First-principles data

## HfC in Fm-3m, cubic, V_Hf–H complex, 5 Hf neighboring H, with off-lattice displacement of host C
r2SCAN+rVV10 on rescaled r2SCAN geometries results
remark: not checked against measurements; the lone vacancy reconstructs, with host C displaced off the lattice sites
Eb of interstitial H to the vacancy (no ZPE, Eb > 0 for attraction): 2.09 eV
Eb(H–vacancy) for interstitial H (positive = bound, incl. r²SCAN ZPE): 2.24 eV

## Pd in Fm-3m, cubic, H–vacancy complex, H adjacent to 3 Pd
r2SCAN+rVV10 on rescaled r2SCAN geometries results
remark: run without spin, though r2SCAN would give the crystal moments
Eb of interstitial H to the vacancy (no ZPE, Eb > 0 for attraction): 0.26 eV
Eb(H–vacancy) for interstitial H (positive = bound, incl. r²SCAN ZPE): 0.14 eV

## NiSi in Pnma, orthorhombic, V_Si–H complex, H adjacent to 3 Ni
RPBE on rescaled r2SCAN geometries results
remark: not checked against measurements
Eb of interstitial H to the vacancy (no ZPE, Eb > 0 for attraction): 1.12 eV
Eb(H–vacancy) for interstitial H (positive = bound, incl. r²SCAN ZPE): 1.11 eV

## RuTi in Pm-3m, cubic, V_Ti–H complex, H coordination: 2 Ru + 2 Ti
r²SCAN results
remark: not checked against measurements; it has a very soft mode at the vacancy, so its vibrations are rough
binding energy Eb between the vacancy and the H interstitial (zero-point vibrations included, positive if binding is favourable): 0.99 eV